Sr2AlGeAs [P2_1/m] by r2SCAN+rVV10 shifted to the HSE06 gap => static refractive index n(0) 3.51, high-frequency relative permittivity 12.3, refractive index at a wavelength of 589 nm 3.62, birefringence in the long-wavelength limit 0.693, refractive-index anisotropy at 589 nm 0.208, optical absorption edge at 1 μm⁻¹ (direct transitions only) 1.15 eV
VO2 [P-1] by r2SCAN+U shifted to the HSE06 gap => static refractive index n(0) 2.33, high-frequency relative permittivity 5.42, refractive index at a wavelength of 589 nm 2.52, birefringence in the long-wavelength limit 0.216, refractive-index anisotropy at 589 nm 0.262, optical absorption edge at 1 μm⁻¹ (direct transitions only) 2.49 eV [expt.: VO2 (P21/c): refractive index 2.51 (at 630 nm), electronic permittivity 9.7]
K4SrU3O12 [Im-3m] by r2SCAN shifted to the HSE06 gap => static refractive index n(0) 1.94, high-frequency relative permittivity 3.75, refractive index at a wavelength of 589 nm 1.99, Abbe's number 24, optical absorption edge at 1 μm⁻¹ (direct transitions only) 4.24 eV, calculated blueshift of the absorption onset from the bandgap 0.24 eV
ZrTiS4 [P-3m1] by r2SCAN+rVV10 shifted to the HSE06 gap => static refractive index n(0) 3.23, high-frequency relative permittivity 10.4, refractive index at a wavelength of 589 nm 3.74, birefringence in the long-wavelength limit 0.602, refractive-index anisotropy at 589 nm 0.303, optical absorption edge at 1 μm⁻¹ (direct transitions only) 1.39 eV
Ca3MgS4 [P4/mmm] by r2SCAN shifted to the HSE06 gap => static refractive index n(0) 2.16, high-frequency relative permittivity 4.66, refractive index at a wavelength of 589 nm 2.24, birefringence in the long-wavelength limit 0.000, refractive-index anisotropy at 589 nm 0.001, Abbe's number 20
NiAu2GeO4 [P2/m] by r2SCAN+U shifted to the HSE06 gap => static refractive index n(0) 2.66, high-frequency relative permittivity 7.06, refractive index at a wavelength of 589 nm 2.89, birefringence in the long-wavelength limit 0.404, refractive-index anisotropy at 589 nm 0.630, optical absorption edge at 1 μm⁻¹ (direct transitions only) 2.55 eV
CsHg2VBr8 [P-1] by r2SCAN+rVV10 shifted to the HSE06 gap => static refractive index n(0) 1.96, high-frequency relative permittivity 3.84, refractive index at a wavelength of 589 nm 2.03, birefringence in the long-wavelength limit 0.165, refractive-index anisotropy at 589 nm 0.194, optical absorption edge at 1 μm⁻¹ (direct transitions only) 3.30 eV
RbK2GdCr2O8 [C2] by r2SCAN+U shifted to the HSE06 gap => static refractive index n(0) 1.92, high-frequency relative permittivity 3.70, refractive index at a wavelength of 589 nm 2.10, birefringence in the long-wavelength limit 0.099, refractive-index anisotropy at 589 nm 0.101, optical absorption edge at 1 μm⁻¹ (direct transitions only) 2.35 eV
C16H20N10O4S2Zn [P-1] by r2SCAN+rVV10 shifted to the HSE06 gap => static refractive index n(0) 1.84, high-frequency relative permittivity 3.40, refractive index at a wavelength of 589 nm 1.92, birefringence in the long-wavelength limit 0.590, refractive-index anisotropy at 589 nm 0.709, Abbe's number 14
Ba2CaGa2O6 [I4/mmm] by r2SCAN shifted to the HSE06 gap => static refractive index n(0) 1.95, high-frequency relative permittivity 3.82, refractive index at a wavelength of 589 nm 2.00, birefringence in the long-wavelength limit 0.055, refractive-index anisotropy at 589 nm 0.067, Abbe's number 27
PbHfGe2O7 [C2] by r2SCAN shifted to the HSE06 gap => static refractive index n(0) 1.95, high-frequency relative permittivity 3.79, refractive index at a wavelength of 589 nm 1.99, birefringence in the long-wavelength limit 0.064, refractive-index anisotropy at 589 nm 0.068, Abbe's number 34
Ba2CrTaSe6 [C2/m] by r2SCAN+rVV10 shifted to the HSE06 gap => static refractive index n(0) 3.36, high-frequency relative permittivity 11.3, refractive index at a wavelength of 589 nm 3.94, birefringence in the long-wavelength limit 0.175, refractive-index anisotropy at 589 nm 1.077, optical absorption edge at 1 μm⁻¹ (direct transitions only) 1.30 eV
Ag3PoF7 [Cm] by r2SCAN shifted to the HSE06 gap + SOC => static refractive index n(0) 1.80, high-frequency relative permittivity 3.25, refractive index at a wavelength of 589 nm 1.85, birefringence in the long-wavelength limit 0.028, refractive-index anisotropy at 589 nm 0.034, Abbe's number 22
RaGa2Br6 [R3] by r2SCAN+rVV10 shifted to the HSE06 gap => static refractive index n(0) 1.86, high-frequency relative permittivity 3.46, refractive index at a wavelength of 589 nm 1.91, birefringence in the long-wavelength limit 0.015, refractive-index anisotropy at 589 nm 0.002, Abbe's number 23
Na3MnTi2Se6 [P-1] by r2SCAN shifted to the HSE06 gap => static refractive index n(0) 2.99, high-frequency relative permittivity 8.93, refractive index at a wavelength of 589 nm 2.79, birefringence in the long-wavelength limit 0.703, refractive-index anisotropy at 589 nm 1.159, optical absorption edge at 1 μm⁻¹ (direct transitions only) 1.25 eV
SbPCl4F6 [P4/n] by r2SCAN+rVV10 shifted to the HSE06 gap => static refractive index n(0) 1.60, high-frequency relative permittivity 2.56, refractive index at a wavelength of 589 nm 1.62, birefringence in the long-wavelength limit 0.003, refractive-index anisotropy at 589 nm 0.004, Abbe's number 54
CdGa2TeSe3 [P1] by r2SCAN+rVV10 shifted to the HSE06 gap => static refractive index n(0) 2.67, high-frequency relative permittivity 7.12, refractive index at a wavelength of 589 nm 2.96, birefringence in the long-wavelength limit 0.035, refractive-index anisotropy at 589 nm 0.092, optical absorption edge at 1 μm⁻¹ (direct transitions only) 2.31 eV
MnIn2TeO8 [Cmmm] by r2SCAN+U shifted to the HSE06 gap => static refractive index n(0) 2.16, high-frequency relative permittivity 4.68, refractive index at a wavelength of 589 nm 2.27, birefringence in the long-wavelength limit 0.256, refractive-index anisotropy at 589 nm 0.317, optical absorption edge at 1 μm⁻¹ (direct transitions only) 2.77 eV
InSiAs [Imm2] by r2SCAN+rVV10 shifted to the HSE06 gap => static refractive index n(0) 3.42, high-frequency relative permittivity 11.7, refractive index at a wavelength of 589 nm 4.30, birefringence in the long-wavelength limit 0.201, refractive-index anisotropy at 589 nm 0.532, optical absorption edge at 1 μm⁻¹ (direct transitions only) 1.53 eV
Ra2AtBrF2 [P4mm] by r2SCAN+rVV10 shifted to the HSE06 gap => static refractive index n(0) 1.88, high-frequency relative permittivity 3.53, refractive index at a wavelength of 589 nm 1.92, birefringence in the long-wavelength limit 0.015, refractive-index anisotropy at 589 nm 0.017, Abbe's number 30
orthorhombic RhF6 by r2SCAN+rVV10 shifted to the HSE06 gap => static refractive index n(0) 2.08, high-frequency relative permittivity 4.33, refractive index at a wavelength of 589 nm 2.27, birefringence in the long-wavelength limit 0.019, refractive-index anisotropy at 589 nm 0.041, Abbe's number 5.6
CdMnH2Cl8 [C2/m] by r2SCAN+U+rVV10 shifted to the HSE06 gap => static refractive index n(0) 2.00, high-frequency relative permittivity 4.01, refractive index at a wavelength of 589 nm 2.21, birefringence in the long-wavelength limit 0.125, refractive-index anisotropy at 589 nm 0.147, optical absorption edge at 1 μm⁻¹ (direct transitions only) 2.15 eV
Bi2Hg3S2Cl8 [C2/m] by r2SCAN shifted to the HSE06 gap + SOC => static refractive index n(0) 2.24, high-frequency relative permittivity 5.04, refractive index at a wavelength of 589 nm 2.36, birefringence in the long-wavelength limit 0.087, refractive-index anisotropy at 589 nm 0.096, Abbe's number 14
C12H10Cu3I3N6 [P-1] by r2SCAN+rVV10 shifted to the HSE06 gap => static refractive index n(0) 2.00, high-frequency relative permittivity 3.99, refractive index at a wavelength of 589 nm 2.11, birefringence in the long-wavelength limit 0.281, refractive-index anisotropy at 589 nm 0.334, optical absorption edge at 1 μm⁻¹ (direct transitions only) 2.75 eV